Relaxed structures from a DFT study of an In vacancy near the interface of Al2O3 on In0.5Ga0.5As(110)

They can include metastable forms and reference structures, such as a clean host or a free molecule. Learned potentials proposed many of the starting structures, and made any amorphous part.

A periodic cell (Al60As54Ga30H4In23O90, net moment 1 μB), relaxed in r2SCAN:
261
Lattice="11.849 0 0 0 12.4576 0 0.4713 -0.3127 30.4117" pbc="T T T"
As 1.598 4.144 0.234
As 1.585 8.257 0.211
As 7.287 8.265 0.203
As 1.597 12.45 0.339
As 7.749 4.15 0.448
Ga 9.008 1.901 0.64
Ga 3.036 6.213 0.559
Ga 8.834 6.46 0.647
Ga 8.872 10.037 0.734
As 7.65 12.298 0.826
Ga 2.698 10.314 0.862
Ga 2.69 2.107 0.958
H 8.465 12.306 2.103
In 0.122 4.143 2.403
In 6.039 4.184 2.516
As 10.377 6.23 2.541
In 0.225 8.25 2.459
In 6.013 8.198 2.522
In 0.123 12.36 2.523
As 10.426 2.029 2.618
As 4.389 10.277 2.633
As 4.353 2.162 2.749
As 4.341 6.167 2.675
As 10.374 10.259 2.66
In 5.786 -0.006 2.764
Ga 8.951 2.068 4.623
As 7.578 4.123 4.643
Ga 8.989 6.166 4.602
As 1.705 8.249 4.635
As 7.592 8.226 4.645
As 1.696 12.395 4.647
As 7.558 -0.008 4.733
As 1.497 4.133 4.724
Ga 3.065 10.319 4.721
Ga 8.934 10.33 4.697
Ga 2.968 2.07 4.849
Ga 3.043 6.17 4.788
In 0.132 -0.014 6.737
As 10.41 2.149 6.651
As 10.411 6.073 6.653
In 0.12 8.245 6.71
As 4.483 10.337 6.732
As 10.361 10.349 6.71
In 5.989 4.113 6.771
As 11.942 4.119 6.815
In 5.999 8.181 6.762
In 5.976 0.043 6.854
As 4.29 2.103 6.937
As 4.316 6.132 6.883
As 7.729 8.206 8.75
As 1.709 -0.075 8.819
As 7.718 0.015 8.812
Ga 9.119 2.096 8.85
As 7.667 4.103 8.799
Ga 9.116 6.118 8.85
As 1.69 8.306 8.795
Ga 3.106 10.334 8.771
Ga 9.015 10.342 8.782
Ga 2.855 6.116 8.967
Ga 2.858 2.112 9.059
In 0.904 4.084 10.233
As 10.621 2.249 10.798
As 10.647 5.985 10.787
As 4.49 6.182 10.833
In 6.12 8.229 10.833
As 4.547 10.334 10.766
As 10.37 10.35 10.839
In 6.106 -0.015 10.899
In 11.952 -0.009 10.885
As 4.482 2.031 10.947
In 6.083 4.107 10.903
In 11.954 8.256 10.878
As 1.816 4.101 12.819
Ga 3.203 10.34 12.832
Ga 8.948 10.362 12.84
As 1.812 -0.063 12.905
Ga 9.134 2.099 12.854
Ga 9.168 6.127 12.856
Ga 3.171 6.161 12.894
As 7.731 8.193 12.9
As 1.815 8.266 12.882
As 7.699 0.053 12.967
As 7.694 4.128 12.976
Ga 3.172 2.045 13.052
In 11.913 -0.102 14.849
As 10.313 10.306 14.845
As 4.683 10.411 14.804
As 10.523 2.071 14.918
In 0.262 4.119 14.932
In 12.029 8.367 14.933
As 4.447 6.18 14.985
As 10.517 6.201 14.963
In 6.091 8.212 14.982
In 6.062 4.096 15.08
As 4.515 2.007 15.172
In 6.325 0.029 15.265
Ga 2.666 6.475 16.674
Ga 3.163 10.377 16.705
As 1.674 -0.08 16.901
As 7.962 3.876 16.949
Ga 8.965 10.283 16.905
Ga 2.843 2.051 17.016
Ga 9.071 6.058 16.963
As 7.615 8.084 17.143
As 1.508 8.557 17.128
Ga 9.602 1.843 17.223
As 1.528 4.278 17.266
As 7.871 0.012 17.419
H 4.141 10.564 17.942
H 7.207 4.004 18.257
O 3.606 6.617 18.331
O 10.349 9.969 18.284
O 10.842 2.799 18.425
O 10 5.54 18.841
O 3.418 1.435 18.907
O 10.471 0.46 19.063
O 4.998 4.042 19.145
Al 11.353 4.418 19.063
Al 10.988 11.326 19.208
Al 2.113 0.126 19.275
Al 3.802 5.257 19.397
Al 3.862 7.82 19.585
Al 7.044 8.421 19.597
O 5.164 8.998 19.562
Al 9.742 9.081 19.712
O 8.05 9.853 19.673
O 0.797 11.164 19.723
Al 11.169 1.803 19.949
O 8.762 7.639 19.867
Al 4.035 2.662 20
O 6.273 11.548 20.056
O 2.784 4.06 20.232
Al 9.011 6.004 20.234
O 3.201 11.252 20.234
O 1.112 1.345 20.266
Al 4.858 10.593 20.298
O 5.944 2.277 20.431
Al 6.255 3.992 20.404
O 0.721 5.68 20.413
O 2.299 8.34 20.362
O 7.358 5.364 20.531
O 4.519 6.471 20.533
Al 1.884 10.086 20.529
O 10.933 3.587 20.718
O 11.285 8.514 20.665
Al 6.316 0.649 20.764
O 10.068 10.717 20.763
Al 8.104 11.177 20.756
Al 0.788 7.37 20.901
O 8.046 0.5 21.115
O 6.695 7.926 21.38
Al 1.668 4.593 21.493
Al 5.941 6.301 21.608
O 10.672 1.186 21.699
O 3.547 2.13 21.686
Al 1.855 1.765 21.794
O 5.459 4.479 21.93
O 9.827 5.911 21.863
Al 11.173 9.929 21.971
O 5.237 0.388 22.081
O 4.971 10.164 22.085
Al 9.01 1.387 22.234
Al 10.208 4.177 22.23
O 1.181 9.949 22.15
O 7.752 10.462 22.388
O 1.134 3.181 22.524
Al 6.447 9.234 22.534
O 8.736 3.123 22.608
O 2.622 5.417 22.725
O 0.562 7.058 22.715
O 1.413 0.482 22.966
Al 4.818 1.95 23.003
Al 10.618 7.132 22.996
Al 11.465 0.402 23.063
O 5.194 6.577 23.177
O 10.411 8.86 23.178
Al 4.749 11.576 23.23
Al 4.325 5.008 23.344
O 11.027 11.222 23.298
O 8.927 0.418 23.72
O 11.121 4.367 23.72
Al 1.952 9.644 23.714
O 2.879 8.161 23.827
O 6.441 1.943 23.901
Al 1.953 6.598 23.918
Al 7.943 11.363 23.942
Al 7.584 3.281 24.112
O 4.268 3.398 24.056
O 3.201 10.868 24.137
O 4.082 0.711 24.166
O 6.123 8.726 24.174
O 6.244 11.659 24.193
Al 0.455 2.977 24.301
O 11.176 1.535 24.38
Al 4.516 7.637 24.4
Al 2.338 0.554 24.492
O 10.11 6.696 24.622
Al 10.703 10.018 24.596
O 6.911 4.735 24.66
O 3.591 6.011 24.918
O 0.683 9.659 24.913
O 2.051 2.226 24.974
O 8.848 10.251 24.955
Al 9.496 1.26 25.236
Al 5.981 0.637 25.283
Al 11.216 5.321 25.262
O 8.811 2.902 25.353
O 0.894 6.379 25.397
Al 3.684 2.78 25.591
O 12.068 3.824 25.862
Al 6.541 8.505 25.892
O 2.037 -0.217 26.043
O 7.701 0.452 25.973
Al 3.314 11.012 25.973
O 7.509 7.004 26.069
O 4.807 8.168 26.122
Al 9.26 7.023 26.156
Al 6.835 5.303 26.288
O 4.919 11.46 26.314
O 4.997 1.786 26.351
O 10.759 10.312 26.371
Al 3.769 5.601 26.65
O 2.977 3.978 26.752
O 10.185 5.638 26.766
O 2.506 9.698 26.828
Al 0.639 9.935 26.769
Al 8.967 10.092 26.784
O 10.076 1.405 26.89
O 7.121 9.812 26.924
O 5.361 5.428 27.091
Al 1.166 6.805 27.145
Al 8.968 3.038 27.158
Al 1.302 3.657 27.25
O 9.435 8.363 27.287
O 2.884 6.953 27.443
O 7.718 4.3 27.483
Al 3.726 8.554 27.516
O 12.132 8.265 27.591
Al 7.9 0.33 27.737
Al 5.743 10.723 27.7
Al 1.74 0.308 27.819
O 0.929 1.969 27.835
O 0.727 5.257 27.959
O 0.481 11.446 27.972
O 9.058 11.456 27.984
Al 4.937 1.198 28.1
O 6.263 -0.133 28.314
O 3.372 0.529 28.259
Al 11.068 1.845 28.259
O 8.02 1.983 28.281
O 10.382 3.496 28.328
Al 10.838 5.198 28.358
O 4.724 9.567 28.484
Al 10.645 8.245 28.628
Al 6.923 3.317 28.849
Al 10.703 11.469 28.796
O 5.402 2.569 29.029
O 10.476 6.596 29.355
O 10.667 0.695 29.515
O 10.545 9.801 29.506
H 4.6 5.887 29.843

A periodic cell (Al60As54Ga30H4In23O90, charge -1, net moment 2 μB), relaxed in r2SCAN:
261
Lattice="11.849 0 0 0 12.4576 0 0.4713 -0.3127 30.4117" pbc="T T T"
As 1.61 8.251 0.199
As 7.356 8.263 0.213
As 1.624 0 0.326
As 1.569 4.147 0.312
As 7.793 4.154 0.457
Ga 3.051 6.191 0.533
Ga 9.057 1.927 0.715
Ga 8.889 6.451 0.707
Ga 8.927 10.039 0.76
Ga 2.719 10.312 0.845
As 7.708 12.3 0.821
Ga 2.722 2.114 0.945
H 8.511 12.303 2.106
In 6.086 4.179 2.533
In 0.261 8.223 2.465
In 6.045 8.214 2.51
In 0.159 12.386 2.527
In 0.205 4.129 2.587
As 4.399 6.175 2.615
As 10.419 6.208 2.605
As 4.391 10.274 2.634
As 10.455 2.035 2.698
As 4.421 2.137 2.689
As 10.444 10.258 2.66
In 5.83 12.421 2.747
As 7.654 4.095 4.623
As 1.728 8.222 4.642
As 7.646 8.241 4.614
As 1.704 -0.033 4.664
Ga 3.094 6.136 4.719
Ga 9.042 6.157 4.7
Ga 3.034 10.323 4.715
Ga 8.994 10.319 4.688
As 7.609 12.406 4.695
Ga 9.035 2.017 4.79
Ga 3.026 2.094 4.778
As 1.624 4.142 4.861
In 11.883 0.118 6.707
As 10.515 2.373 6.711
In 6.062 4.117 6.716
As 10.44 6.01 6.726
As 4.47 6.191 6.749
In 11.926 8.18 6.686
In 6.054 8.257 6.698
As 4.448 10.335 6.728
As 10.396 10.362 6.713
In 6.043 -0.048 6.791
As 4.462 2.036 6.783
As 1.573 4.131 8.43
Ga 9.075 2.037 8.682
As 1.704 8.247 8.748
Ga 3.035 10.343 8.75
As 1.702 -0.008 8.75
As 7.671 -0.03 8.827
Ga 3.001 2.134 8.793
As 7.646 4.083 8.808
Ga 3.014 6.106 8.75
Ga 9.034 6.139 8.762
As 7.68 8.247 8.754
Ga 9.015 10.342 8.761
In 0.171 4.095 10.678
In 11.966 -0.02 10.834
As 10.363 2.056 10.832
As 4.436 6.171 10.786
In 6.045 8.234 10.809
In 11.96 8.259 10.828
As 4.472 10.338 10.763
As 10.362 10.347 10.83
In 6.026 -0.009 10.871
As 4.407 2.048 10.872
In 6.034 4.101 10.869
As 10.383 6.159 10.86
Ga 3.098 6.175 12.837
Ga 3.157 10.331 12.835
Ga 8.904 10.365 12.823
As 1.754 -0.077 12.905
Ga 8.99 2.051 12.904
As 1.739 4.101 12.852
Ga 9 6.175 12.923
As 7.608 8.234 12.925
As 1.751 8.268 12.884
As 7.582 0.009 12.985
Ga 3.1 2.023 12.98
As 7.6 4.12 12.989
In 11.85 -0.105 14.842
As 10.255 10.3 14.843
As 10.454 2.062 14.923
In 11.951 8.341 14.925
As 4.573 10.403 14.857
In 12.047 4.113 14.971
As 4.361 6.171 14.961
As 10.433 6.186 14.975
In 5.996 8.22 15.012
As 4.436 2.001 15.137
In 5.981 4.091 15.085
In 6.239 0.007 15.287
Ga 2.607 6.464 16.68
Ga 3.03 10.332 16.73
As 1.59 -0.086 16.924
Ga 8.926 10.283 16.916
Ga 2.791 2.03 17.004
As 7.897 3.873 16.955
Ga 9.017 6.052 16.981
As 1.389 8.502 17.142
Ga 9.538 1.846 17.216
As 7.564 8.08 17.156
As 1.481 4.261 17.293
As 7.819 0.009 17.432
H 3.992 10.465 17.984
H 7.175 3.979 18.283
O 3.58 6.624 18.325
O 10.328 9.968 18.286
O 10.78 2.779 18.43
O 9.968 5.526 18.846
O 3.398 1.433 18.9
Al 11.313 4.393 19.047
O 10.445 0.442 19.087
O 4.981 4.046 19.141
Al 10.986 11.318 19.208
Al 2.1 0.127 19.284
Al 3.784 5.264 19.395
Al 3.857 7.829 19.577
Al 7.037 8.426 19.607
O 5.157 9.01 19.577
Al 9.737 9.081 19.722
O 8.045 9.855 19.684
O 0.794 11.156 19.736
O 8.759 7.641 19.875
Al 11.148 1.791 19.954
Al 4.021 2.661 19.994
O 6.267 11.547 20.07
O 2.776 4.061 20.234
Al 9.001 6.006 20.247
O 1.098 1.344 20.271
Al 4.853 10.597 20.329
O 3.199 11.268 20.261
O 5.935 2.278 20.422
Al 6.241 3.996 20.398
O 0.727 5.695 20.432
O 2.301 8.352 20.362
O 7.346 5.367 20.537
O 4.516 6.478 20.523
Al 1.889 10.093 20.548
O 10.932 3.586 20.717
O 11.285 8.518 20.672
Al 6.314 0.653 20.767
O 10.065 10.71 20.772
Al 8.107 11.178 20.766
Al 0.792 7.38 20.912
O 8.043 0.503 21.125
O 6.69 7.929 21.387
Al 1.663 4.598 21.498
Al 5.932 6.303 21.607
O 10.668 1.187 21.709
O 3.544 2.125 21.683
Al 1.851 1.764 21.798
O 5.445 4.481 21.924
O 9.826 5.911 21.871
Al 11.175 9.926 21.979
O 5.241 0.392 22.087
O 4.973 10.166 22.107
Al 9.008 1.388 22.245
Al 10.215 4.176 22.235
O 1.186 9.945 22.164
O 7.756 10.461 22.397
O 1.132 3.182 22.526
Al 6.451 9.234 22.547
O 8.742 3.125 22.613
O 2.621 5.417 22.732
O 0.567 7.067 22.728
O 1.412 0.482 22.971
Al 4.818 1.951 23.006
Al 10.623 7.129 23.01
Al 11.464 0.401 23.071
O 5.193 6.578 23.178
O 10.412 8.858 23.185
Al 4.753 11.584 23.247
Al 4.323 5.01 23.349
O 11.03 11.219 23.303
O 8.936 0.416 23.727
O 11.126 4.37 23.724
Al 1.963 9.644 23.728
O 2.889 8.161 23.836
O 6.449 1.946 23.901
Al 1.959 6.6 23.928
Al 7.954 11.36 23.952
Al 7.595 3.282 24.12
O 4.273 3.397 24.057
O 3.206 10.873 24.149
O 4.081 0.716 24.168
O 6.135 8.72 24.185
O 6.256 11.668 24.197
Al 0.461 2.977 24.306
O 11.181 1.536 24.385
Al 4.526 7.633 24.413
Al 2.337 0.551 24.502
O 10.118 6.694 24.635
Al 10.711 10.014 24.603
O 6.925 4.74 24.659
O 3.598 6.008 24.922
O 0.69 9.655 24.919
O 2.057 2.227 24.972
O 8.856 10.248 24.963
Al 9.502 1.257 25.249
Al 6.005 0.641 25.292
Al 11.226 5.32 25.273
O 8.821 2.901 25.358
O 0.903 6.377 25.404
Al 3.694 2.773 25.594
O 12.078 3.822 25.864
Al 6.553 8.502 25.906
O 7.723 0.452 25.979
Al 3.324 11.023 25.992
O 2.044 -0.213 26.055
O 7.525 7.004 26.079
O 4.819 8.165 26.133
Al 9.277 7.022 26.177
O 5.021 1.792 26.348
Al 6.853 5.302 26.292
O 4.938 11.461 26.311
O 10.77 10.31 26.371
Al 3.778 5.596 26.657
O 2.988 3.972 26.753
O 10.207 5.64 26.781
O 2.519 9.699 26.832
Al 0.649 9.935 26.779
Al 8.984 10.091 26.797
O 10.093 1.409 26.897
O 7.136 9.813 26.931
O 5.373 5.425 27.081
Al 8.989 3.042 27.166
Al 1.177 6.803 27.157
Al 1.312 3.651 27.252
O 9.451 8.364 27.302
O 2.896 6.952 27.439
O 7.74 4.306 27.487
Al 3.734 8.555 27.529
O 12.144 8.264 27.59
Al 7.926 0.333 27.749
Al 5.759 10.729 27.703
O 0.947 1.968 27.844
Al 1.756 0.302 27.858
O 0.749 5.249 27.964
O 0.495 11.437 27.973
O 9.08 11.457 27.99
Al 4.965 1.211 28.102
O 3.403 0.534 28.235
O 6.284 -0.127 28.31
Al 11.085 1.842 28.274
O 8.038 1.988 28.281
O 10.404 3.495 28.328
Al 10.861 5.196 28.379
O 4.74 9.574 28.483
Al 10.665 8.243 28.647
Al 10.725 11.47 28.818
Al 6.956 3.324 28.869
O 5.428 2.582 29.025
O 10.515 6.596 29.369
O 10.703 0.69 29.522
O 10.58 9.802 29.509
H 4.567 5.842 29.772

A periodic cell (Al60As54Ga30H4In23O90, charge -1, net moment 2 μB), relaxed in r2SCAN:
261
Lattice="11.849 0 0 0 12.4576 0 0.4713 -0.3127 30.4117" pbc="T T T"
As 1.657 8.24 0.197
As 7.345 8.278 0.23
As 1.664 0.006 0.312
As 1.63 4.152 0.257
As 7.786 4.163 0.468
Ga 3.109 6.189 0.548
Ga 9.06 1.933 0.683
Ga 8.878 6.46 0.709
Ga 8.935 10.041 0.768
Ga 2.743 10.316 0.838
As 7.718 12.303 0.811
Ga 2.769 2.122 0.924
H 8.528 12.329 2.092
In 0.27 8.247 2.442
In 0.201 4.132 2.48
In 6.034 8.236 2.534
In 0.226 12.385 2.53
As 10.496 2.021 2.634
In 6.163 4.163 2.616
As 10.438 6.22 2.591
As 4.447 2.143 2.69
As 4.431 6.157 2.659
As 4.366 10.295 2.662
As 10.458 10.279 2.658
In 5.839 12.418 2.72
As 7.673 8.231 4.609
As 1.72 8.282 4.64
Ga 3.029 2.004 4.75
As 7.804 4.018 4.686
As 1.696 4.134 4.742
Ga 3.11 6.229 4.736
Ga 9.081 6.161 4.706
Ga 9.015 10.32 4.713
Ga 2.982 10.414 4.741
As 7.622 12.391 4.667
As 1.55 0.017 4.802
Ga 9.22 1.881 4.802
In 11.372 0.813 6.676
As 0.205 3.761 6.694
In 6.121 4.082 6.711
As 4.519 6.177 6.735
As 10.521 6.152 6.72
In 6.072 8.283 6.689
In 11.906 8.396 6.669
As 4.447 10.354 6.721
As 10.434 10.595 6.704
In 6.066 -0.043 6.772
As 4.469 2.038 6.764
As 1.537 0.032 8.582
Ga 9.203 1.902 8.72
As 7.776 4.013 8.75
As 1.695 4.114 8.653
Ga 9.064 6.143 8.733
Ga 3.057 6.239 8.706
As 7.697 8.233 8.749
As 1.691 8.312 8.729
Ga 9.033 10.334 8.715
Ga 2.992 10.432 8.711
As 7.663 -0.063 8.837
Ga 3.031 1.984 8.786
As 4.441 10.353 10.739
In 0.178 -0.044 10.812
In 6.101 4.072 10.796
In 11.957 4.081 10.804
As 4.455 6.144 10.751
In 6.029 8.25 10.777
In 11.969 8.274 10.831
As 10.369 10.354 10.809
In 6.026 -0.02 10.887
As 4.423 2.046 10.863
As 10.385 2.001 10.916
As 10.385 6.177 10.855
Ga 3.123 6.165 12.823
Ga 3.17 10.321 12.832
Ga 8.92 10.354 12.806
As 1.775 -0.089 12.904
As 1.76 4.093 12.883
Ga 8.991 6.176 12.912
As 7.596 8.236 12.901
As 1.768 8.253 12.876
As 7.587 -0.008 12.993
Ga 3.119 2.01 12.982
Ga 8.981 2.038 12.963
As 7.6 4.113 12.971
In 11.855 -0.114 14.829
As 10.264 10.285 14.83
As 4.377 6.162 14.95
In 11.956 8.323 14.912
As 4.577 10.388 14.857
As 10.456 2.047 14.971
In 12.044 4.104 14.989
As 10.426 6.175 14.966
In 6.009 8.213 15.005
As 4.45 1.998 15.137
In 6.003 4.086 15.087
In 6.237 -0.008 15.286
Ga 2.619 6.458 16.665
Ga 3.026 10.321 16.724
As 1.594 -0.091 16.916
Ga 8.927 10.267 16.9
Ga 2.795 2.026 16.998
As 7.915 3.841 16.964
Ga 9.017 6.029 16.979
As 1.388 8.489 17.132
As 7.57 8.064 17.151
Ga 9.585 1.784 17.282
As 1.495 4.262 17.295
As 7.814 -0.019 17.427
H 3.988 10.45 17.977
H 7.151 3.992 18.266
O 3.586 6.621 18.314
O 10.326 9.971 18.277
O 10.815 2.798 18.452
O 3.396 1.429 18.897
O 9.973 5.525 18.855
O 10.457 0.463 19.05
O 4.973 4.041 19.136
Al 11.335 4.415 19.078
Al 10.978 11.325 19.197
Al 2.099 0.124 19.279
Al 3.776 5.259 19.386
Al 3.853 7.824 19.569
Al 7.034 8.419 19.601
O 5.153 9.004 19.57
Al 9.733 9.081 19.711
O 8.04 9.85 19.676
O 0.785 11.159 19.73
O 8.756 7.639 19.874
Al 11.161 1.801 19.962
Al 4.015 2.658 19.991
O 6.26 11.541 20.067
O 2.768 4.058 20.232
Al 8.995 6.004 20.246
O 1.102 1.34 20.275
O 2.292 8.344 20.35
Al 4.847 10.589 20.323
O 3.192 11.259 20.25
O 5.93 2.274 20.415
Al 6.235 3.991 20.391
O 0.71 5.682 20.416
O 7.34 5.364 20.531
O 4.505 6.472 20.518
Al 1.878 10.087 20.535
O 10.938 3.587 20.738
O 11.281 8.52 20.659
Al 6.306 0.649 20.762
O 10.061 10.719 20.758
Al 8.095 11.174 20.758
Al 0.782 7.373 20.899
O 8.037 0.499 21.115
O 6.683 7.922 21.38
Al 1.654 4.589 21.497
Al 5.923 6.297 21.6
O 10.662 1.173 21.696
O 3.542 2.124 21.681
Al 1.852 1.759 21.803
O 5.439 4.476 21.918
O 9.816 5.909 21.874
Al 11.169 9.927 21.968
O 5.233 0.386 22.082
O 4.967 10.159 22.101
Al 9.003 1.383 22.238
Al 10.204 4.176 22.244
O 1.181 9.941 22.154
O 7.752 10.455 22.388
O 1.131 3.175 22.53
Al 6.445 9.227 22.541
O 8.736 3.119 22.611
O 2.614 5.414 22.723
O 0.56 7.057 22.714
O 1.408 0.474 22.97
Al 4.814 1.945 23.005
Al 10.618 7.126 23.008
Al 11.459 0.397 23.066
O 5.186 6.572 23.172
O 10.409 8.855 23.173
Al 4.748 11.577 23.241
Al 4.316 5.003 23.343
O 11.026 11.216 23.295
O 8.93 0.411 23.718
O 11.122 4.367 23.729
Al 1.959 9.641 23.719
O 2.883 8.156 23.825
O 6.444 1.938 23.895
Al 1.953 6.596 23.922
Al 7.95 11.354 23.943
Al 7.585 3.276 24.117
O 4.267 3.392 24.054
O 3.203 10.866 24.143
O 4.078 0.709 24.166
O 6.13 8.713 24.178
O 6.253 11.661 24.188
Al 0.457 2.971 24.31
O 11.172 1.534 24.377
Al 4.519 7.628 24.406
Al 2.334 0.544 24.501
O 10.117 6.694 24.633
Al 10.708 10.009 24.595
O 6.917 4.734 24.657
O 3.59 6.003 24.915
O 0.686 9.648 24.909
O 2.054 2.219 24.969
O 8.854 10.242 24.953
Al 9.49 1.252 25.243
Al 5.995 0.629 25.291
Al 11.224 5.316 25.276
O 8.812 2.898 25.355
O 0.899 6.375 25.4
Al 3.689 2.768 25.592
O 12.079 3.818 25.867
Al 6.546 8.494 25.899
O 2.038 -0.224 26.05
O 7.718 0.448 25.973
Al 3.322 11.016 25.987
O 7.519 6.996 26.074
O 4.813 8.157 26.125
Al 9.27 7.016 26.172
O 5.02 1.791 26.343
Al 6.846 5.294 26.292
O 4.937 11.46 26.301
O 10.767 10.303 26.364
Al 3.771 5.591 26.649
O 2.983 3.968 26.75
O 10.195 5.632 26.777
O 2.518 9.689 26.822
Al 0.647 9.927 26.772
Al 8.98 10.084 26.787
O 10.082 1.404 26.888
O 7.131 9.807 26.918
O 5.365 5.42 27.076
Al 8.982 3.037 27.164
Al 1.173 6.799 27.154
Al 1.31 3.648 27.263
O 9.445 8.358 27.293
O 2.892 6.944 27.435
O 7.732 4.3 27.49
Al 3.731 8.547 27.525
O 12.139 8.259 27.587
Al 7.927 0.329 27.745
Al 5.758 10.726 27.693
O 0.944 1.958 27.835
Al 1.753 0.292 27.857
O 0.737 5.25 27.961
O 0.499 11.419 27.968
O 9.076 11.447 27.979
Al 4.964 1.206 28.096
O 3.403 0.527 28.217
O 6.282 -0.132 28.301
Al 11.082 1.833 28.26
O 8.034 1.983 28.284
O 10.401 3.487 28.323
Al 10.849 5.192 28.376
O 4.739 9.571 28.472
Al 10.656 8.238 28.64
Al 10.724 11.456 28.803
Al 6.95 3.319 28.878
O 5.424 2.572 29.03
O 10.501 6.594 29.364
O 10.711 0.671 29.497
O 10.576 9.793 29.503
H 4.649 5.855 29.808
